Crystal; Space group; Method; Position of the reflectivity dip [nm]; R at the reflectance dip [%]
hexagonal CaMoB₄; P6/mmm; r²SCAN; 490; 37